* Ir3Co5 [I4/mmm, No. 139]: r2SCAN DOS within ~0.4 eV of E_F 1.014 states/eV per atom, degree of spin polarisation around E_F -39.51 %, highest spin magnetic moment among all atomic sites 2.085 μB